Calculated properties

MACE-MPA-0 (machine-learned potential) predicts that Sr2RuSnO6 in I4/m (-2.4% uniaxial strain along [100]) (remark: not the ground state) has an energy relative to the unstrained cell of 3.660 meV/atom and a uniaxial stress, positive in tension of -3.741 GPa.

PET-OMAD-S (machine-learned potential) gives Al6P5N in P31m (-1.2% biaxial strain in the (0001) plane) an energy relative to the unstrained cell of 3.365 meV/atom and a mean in-plane stress, positive in tension of -2.502 GPa.

PET-OMAD-S (machine-learned potential) predicts that Hg₃Zn₂Se₂Te₃ in R3m (+2.4% uniaxial strain parallel to [112̄0]) has an energy relative to the unstrained cell of 1.870 meV/atom and a uniaxial stress, positive in tension of 0.872 GPa.

MACE-MPA-0 (machine-learned potential) predicts that Y₂Re₄SiGeC₂ in Amm2 (-2.4% isotropic strain within the (001) plane) has an energy relative to the unstrained cell of 14.03 meV/atom and a mean in-plane stress, positive in tension of -5.945 GPa.

PET-OMat-S (machine-learned potential) predicts that β-platinum(IV) oxide (+1.2% isotropic strain within the (001) plane) has an energy relative to the unstrained cell of 3.190 meV/atom and a mean in-plane stress, positive in tension of 3.768 GPa.

MACE-MPA-0 (machine-learned potential) predicts that CrTi₂HfN₄ in Pmmm (+1% isotropic strain within the (001) plane) has an energy relative to the unstrained cell of 2.312 meV/atom and a mean in-plane stress, positive in tension of 3.709 GPa.

MACE-MPA-0 (machine-learned potential) predicts that GeSiCSn in P3m1 (+3.6% uniaxial strain parallel to [0001]) has an energy relative to the unstrained cell of 9.205 meV/atom and a uniaxial stress, positive in tension of 4.124 GPa.

MACE-MPA-0 (machine-learned potential) predicts that Mg₂Cd₃Zn₃O₈ in P3m1 (-2.4% uniaxial strain parallel to [0001]) has an energy relative to the unstrained cell of 2.669 meV/atom and a uniaxial stress, positive in tension of -2.441 GPa.

rigid-ion Morse (force field) predicts that Ba₂SrZr₂SnO₉ in P3m1 (-2% isotropic strain within the (0001) plane) has an energy relative to the unstrained cell of 11.28 meV/atom and a mean in-plane stress, positive in tension of -6.444 GPa.

PET-OMAD-S (machine-learned potential) predicts that Ge3SiO8 in Cmmm (+3% biaxial strain in the (001) plane) has an energy relative to the unstrained cell of 17.38 meV/atom and a mean in-plane stress, positive in tension of 9.605 GPa.

SevenNet-l3i5 (machine-learned potential) gives GaAlP2 in P3m1 (+1.2% biaxial strain in the (11-20) plane) an energy relative to the unstrained cell of 2.954 meV/atom and a mean in-plane stress, positive in tension of 1.877 GPa.

rigid-ion Morse (force field) predicts that Zr₃GeO₈ in I4̄2m (+2% uniaxial strain parallel to [110]) has an energy relative to the unstrained cell of 2.525 meV/atom and a uniaxial stress, positive in tension of 3.651 GPa.

PET-OMat-S (machine-learned potential) predicts that BaMg₂Bi₂ in P3̄m1 (+2.4% strain along the [0001] axis, no transverse cell relaxation) has an energy relative to the unstrained cell of 3.356 meV/atom and a uniaxial stress, positive in tension of 1.260 GPa.

DFT (PBE) predicts that InGaTe₂ in I4/mcm (+1.2% isotropic strain within the (001) plane) has an energy relative to the unstrained cell of 1.053 meV/atom and a mean in-plane stress, positive in tension of 0.410 GPa.

SCAN gives TiNbN2 in P4/mmm (-0.8% uniaxial strain along [001]) an energy relative to the unstrained cell of 1.066 meV/atom and a uniaxial stress, positive in tension of -4.590 GPa.

PET-OMat-S (machine-learned potential) gives TiSi3O8 in R3m (-1.5% uniaxial strain along [1-100]) an energy relative to the unstrained cell of -8.913 meV/atom and a uniaxial stress, positive in tension of 0.630 GPa.